Simulation summary

## an adlayer of atomic O on Ni(111), 0.85 nm² cell
harmonic free energies on RPBE//rev-vdW-DF2 results
remark: not checked against measurements; rough, and ignores reactions
equilibrium adsorbate coverage at 200 °C, p(O2) = 10 Pa: 9.4 per nm²
equilibrium adsorbate coverage at 300 °C, p(O2) = 10 Pa: 9.4 per nm²
equilibrium adsorbate coverage at 400 °C, p(O2) = 10 Pa: 9.4 per nm²

## NH3-covered Ir(111), surface cell area 1.03 nm²
harmonic free energies on RPBE//rev-vdW-DF2 results
remark: rough, and ignores reactions
equilibrium adsorbate coverage at 200 °C, p(NH3) = 10 Pa: 0.0 per nm²
equilibrium adsorbate coverage at 300 °C, p(NH3) = 10 Pa: 0.0 per nm²
equilibrium adsorbate coverage at 400 °C, p(NH3) = 10 Pa: 0.0 per nm²

## an adlayer of NH3 on Mo(111), 1.2 nm² cell
harmonic free energies on optB88-vdW//rev-vdW-DF2 results
remark: rough, and ignores reactions
equilibrium adsorbate coverage at 200 °C, p(NH3) = 10 Pa: 0.8 per nm²
equilibrium adsorbate coverage at 300 °C, p(NH3) = 10 Pa: 0.0 per nm²
equilibrium adsorbate coverage at 400 °C, p(NH3) = 10 Pa: 0.0 per nm²

## an adlayer of NO on Ni/Si-terminated NiSi(010) (axes b < a < c), 1.16 nm² cell
harmonic free energies on r²SCAN+rVV10//rev-vdW-DF2 results
remark: not checked against measurements; rough, and ignores reactions
equilibrium adsorbate coverage at 300 °C, p(NO) = 10 Pa: 5.2 per nm²
equilibrium adsorbate coverage at 400 °C, p(NO) = 10 Pa: 4.3 per nm²

## Si-terminated HfSi(210) (unit cell with b < c < a) with an adsorbed layer of CO, surface cell area 1.07 nm²
harmonic free energies on optB88-vdW//rev-vdW-DF2 results
remark: not checked against measurements; rough, and ignores reactions
equilibrium adsorbate coverage at 200 °C, p(CO) = 10 Pa: 5.6 per nm²
equilibrium adsorbate coverage at 300 °C, p(CO) = 10 Pa: 5.6 per nm²
equilibrium adsorbate coverage at 400 °C, p(CO) = 10 Pa: 0.0 per nm²

## H-covered NiAl(100) surface with Al termination (atomic H adlayer), surface cell area 1.0 nm²
harmonic free energies on RPBE//rev-vdW-DF2 results
remark: not checked against measurements; rough, and ignores reactions
equilibrium adsorbate coverage at 200 °C, p(H2) = 10 Pa: 0.0 per nm²
equilibrium adsorbate coverage at 300 °C, p(H2) = 10 Pa: 0.0 per nm²
equilibrium adsorbate coverage at 400 °C, p(H2) = 10 Pa: 0.0 per nm²

## an adlayer of NH3 on Al-terminated Al3Ti(110), 1.4 nm² cell
harmonic free energies on RPBE//rev-vdW-DF2 results
remark: not checked against measurements; rough, and ignores reactions
equilibrium adsorbate coverage at 200 °C, p(NH3) = 10 Pa: 0.0 per nm²
equilibrium adsorbate coverage at 300 °C, p(NH3) = 10 Pa: 0.0 per nm²
equilibrium adsorbate coverage at 400 °C, p(NH3) = 10 Pa: 0.0 per nm²

## an adlayer of atomic O on Mo/Si-terminated tetragonal MoSi2(110), 1.25 nm² cell
harmonic free energies on RPBE//rev-vdW-DF2 results
remark: not checked against measurements; rough, and ignores reactions; a lower bound, as no denser layer was counted
equilibrium adsorbate coverage at 200 °C, p(O2) = 10 Pa: 16.8 per nm²
equilibrium adsorbate coverage at 300 °C, p(O2) = 10 Pa: 16.8 per nm²
equilibrium adsorbate coverage at 400 °C, p(O2) = 10 Pa: 16.8 per nm²

## an adlayer of atomic N on Co(0001), 0.85 nm² cell
harmonic free energies on RPBE//rev-vdW-DF2 results
remark: not checked against measurements; rough, and ignores reactions
equilibrium adsorbate coverage at 200 °C, p(N2) = 10 Pa: 0.0 per nm²
equilibrium adsorbate coverage at 300 °C, p(N2) = 10 Pa: 0.0 per nm²
equilibrium adsorbate coverage at 400 °C, p(N2) = 10 Pa: 0.0 per nm²

## adsorbed NH3 on the Co/Si-terminated (100) surface of CoSi, surface cell area 1.17 nm²
harmonic free energies on rev-vdW-DF2 results
remark: not checked against measurements; rough, and ignores reactions
equilibrium adsorbate coverage at 200 °C, p(NH3) = 10 Pa: 0.9 per nm²
equilibrium adsorbate coverage at 300 °C, p(NH3) = 10 Pa: 0.0 per nm²
equilibrium adsorbate coverage at 400 °C, p(NH3) = 10 Pa: 0.0 per nm²

## adsorbed NH3 on the Co/Si-terminated (110) surface of CoSi2, surface cell area 1.21 nm²
harmonic free energies on rev-vdW-DF2 results
remark: not checked against measurements; rough, and ignores reactions
equilibrium adsorbate coverage at 200 °C, p(NH3) = 10 Pa: 0.0 per nm²
equilibrium adsorbate coverage at 300 °C, p(NH3) = 10 Pa: 0.0 per nm²
equilibrium adsorbate coverage at 400 °C, p(NH3) = 10 Pa: 0.0 per nm²

## adsorbed CO on the Hf/N-terminated (100) surface of HfN, surface cell area 1.03 nm²
harmonic free energies on r²SCAN+rVV10//rev-vdW-DF2 results
remark: not checked against measurements; rough, and ignores reactions
equilibrium adsorbate coverage at 200 °C, p(CO) = 10 Pa: 9.7 per nm²
equilibrium adsorbate coverage at 300 °C, p(CO) = 10 Pa: 0.0 per nm²
equilibrium adsorbate coverage at 400 °C, p(CO) = 10 Pa: 0.0 per nm²

## layer of I adatoms on Si-terminated ZrSi2(021) (lattice parameters c < a < b), surface cell area 0.92 nm²
harmonic free energies on r²SCAN+rVV10//rev-vdW-DF2 results
remark: not checked against measurements; rough, and ignores reactions; a lower bound, as no denser layer was counted
equilibrium adsorbate coverage at 200 °C, p(I2) = 10 Pa: 6.6 per nm²
equilibrium adsorbate coverage at 300 °C, p(I2) = 10 Pa: 6.6 per nm²
equilibrium adsorbate coverage at 400 °C, p(I2) = 10 Pa: 6.6 per nm²

## an adlayer of NH3 on Si-terminated NiSi2(111), 1.15 nm² cell
harmonic free energies on optB88-vdW//rev-vdW-DF2 results
remark: not checked against measurements; rough, and ignores reactions
equilibrium adsorbate coverage at 200 °C, p(NH3) = 10 Pa: 0.0 per nm²
equilibrium adsorbate coverage at 300 °C, p(NH3) = 10 Pa: 0.0 per nm²
equilibrium adsorbate coverage at 400 °C, p(NH3) = 10 Pa: 0.0 per nm²

## an adlayer of PF3 on Ru/Si-terminated CsCl-type RuSi(110), 0.97 nm² cell
harmonic free energies on optB88-vdW//rev-vdW-DF2 results
remark: not checked against measurements; rough, and ignores reactions
equilibrium adsorbate coverage at 200 °C, p(PF3) = 10 Pa: 4.1 per nm²
equilibrium adsorbate coverage at 300 °C, p(PF3) = 10 Pa: 2.1 per nm²
equilibrium adsorbate coverage at 400 °C, p(PF3) = 10 Pa: 0.0 per nm²

## N-covered Mo5Si3(110) surface with Si termination (atomic N adlayer), surface cell area 1.01 nm²
harmonic free energies on rev-vdW-DF2 results
remark: not checked against measurements; rough, and ignores reactions
equilibrium adsorbate coverage at 300 °C, p(N2) = 10 Pa: 1.0 per nm²
equilibrium adsorbate coverage at 400 °C, p(N2) = 10 Pa: 1.0 per nm²

## atomic I adlayer on Pt(111), surface cell area 1.29 nm²
harmonic free energies on RPBE//rev-vdW-DF2 results
remark: rough, and ignores reactions
equilibrium adsorbate coverage at 200 °C, p(I2) = 10 Pa: 4.7 per nm²
equilibrium adsorbate coverage at 300 °C, p(I2) = 10 Pa: 3.1 per nm²
equilibrium adsorbate coverage at 400 °C, p(I2) = 10 Pa: 3.1 per nm²

## layer of adsorbed PF3 on silicon-terminated Mo3Si (110), surface cell area 1.35 nm²
harmonic free energies on r²SCAN+rVV10//rev-vdW-DF2 results
remark: not checked against measurements; rough, and ignores reactions
equilibrium adsorbate coverage at 200 °C, p(PF3) = 10 Pa: 3.7 per nm²
equilibrium adsorbate coverage at 300 °C, p(PF3) = 10 Pa: 2.2 per nm²
equilibrium adsorbate coverage at 400 °C, p(PF3) = 10 Pa: 0.0 per nm²

## adsorbed layer of iodine atoms on ScSi(010) (Sc/Si-terminated, unit cell with c < a < b), surface cell area 1.16 nm²
harmonic free energies on rev-vdW-DF2 results
remark: not checked against measurements; rough, and ignores reactions
equilibrium adsorbate coverage at 200 °C, p(I2) = 10 Pa: 6.9 per nm²
equilibrium adsorbate coverage at 300 °C, p(I2) = 10 Pa: 6.9 per nm²
equilibrium adsorbate coverage at 400 °C, p(I2) = 10 Pa: 6.9 per nm²

## an adlayer of atomic O on Rh(111), 1.01 nm² cell
harmonic free energies on RPBE//rev-vdW-DF2 results
remark: rough, and ignores reactions
equilibrium adsorbate coverage at 200 °C, p(O2) = 10 Pa: 7.9 per nm²
equilibrium adsorbate coverage at 300 °C, p(O2) = 10 Pa: 7.9 per nm²
equilibrium adsorbate coverage at 400 °C, p(O2) = 10 Pa: 7.9 per nm²

## AlF-covered Ru(0001), surface cell area 1.02 nm²
harmonic free energies on r²SCAN+rVV10//rev-vdW-DF2 results
remark: not checked against measurements; rough, and ignores reactions; a lower bound, as no denser layer was counted
equilibrium adsorbate coverage at 200 °C, p(AlF) = 10 Pa: 15.7 per nm²
equilibrium adsorbate coverage at 300 °C, p(AlF) = 10 Pa: 15.7 per nm²
equilibrium adsorbate coverage at 400 °C, p(AlF) = 10 Pa: 15.7 per nm²

## an adlayer of NH3 on Ni-terminated δ-Ni2Si(100) (axes b < a < c), 1.05 nm² cell
harmonic free energies on rev-vdW-DF2 results
remark: not checked against measurements; rough, and ignores reactions
equilibrium adsorbate coverage at 200 °C, p(NH3) = 10 Pa: 1.0 per nm²
equilibrium adsorbate coverage at 300 °C, p(NH3) = 10 Pa: 0.0 per nm²
equilibrium adsorbate coverage at 400 °C, p(NH3) = 10 Pa: 0.0 per nm²

## NH3-covered Mo/N-terminated β-Mo2N(001) surface, surface cell area 1.08 nm²
harmonic free energies on r²SCAN+rVV10//rev-vdW-DF2 results
remark: not checked against measurements; rough, and ignores reactions
equilibrium adsorbate coverage at 200 °C, p(NH3) = 10 Pa: 3.7 per nm²
equilibrium adsorbate coverage at 300 °C, p(NH3) = 10 Pa: 0.9 per nm²
equilibrium adsorbate coverage at 400 °C, p(NH3) = 10 Pa: 0.0 per nm²

## an adlayer of NO on Si/Ti-terminated C54-TiSi2(131) (axes a < b < c), 1.11 nm² cell
harmonic free energies on r²SCAN+rVV10//rev-vdW-DF2 results
remark: not checked against measurements; rough, and ignores reactions; a lower bound, as no denser layer was counted
equilibrium adsorbate coverage at 200 °C, p(NO) = 10 Pa: 8.1 per nm²
equilibrium adsorbate coverage at 300 °C, p(NO) = 10 Pa: 8.1 per nm²
equilibrium adsorbate coverage at 400 °C, p(NO) = 10 Pa: 7.2 per nm²

## an adlayer of NH3 on Si-terminated MnP-type RhSi(011) (axes b < a < c), 1.58 nm² cell
harmonic free energies on rev-vdW-DF2 results
remark: not checked against measurements; rough, and ignores reactions
equilibrium adsorbate coverage at 200 °C, p(NH3) = 10 Pa: 0.6 per nm²
equilibrium adsorbate coverage at 300 °C, p(NH3) = 10 Pa: 0.0 per nm²
equilibrium adsorbate coverage at 400 °C, p(NH3) = 10 Pa: 0.0 per nm²

## an adlayer of NH3 on Si/Ti-terminated Ti5Si3(0001), 1.44 nm² cell
harmonic free energies on r²SCAN+rVV10//rev-vdW-DF2 results
remark: not checked against measurements; rough, and ignores reactions
equilibrium adsorbate coverage at 200 °C, p(NH3) = 10 Pa: 2.8 per nm²
equilibrium adsorbate coverage at 300 °C, p(NH3) = 10 Pa: 0.0 per nm²
equilibrium adsorbate coverage at 400 °C, p(NH3) = 10 Pa: 0.0 per nm²